DFT results

- cubic LiSr₂NiO₆ in Fm-3m: DFT (r2SCAN) volume 11.3 Å³ per atom
- rhombohedral Ca₂Ni₆Cu in R-3m: DFT-PBE volume 14.5 Å³ per atom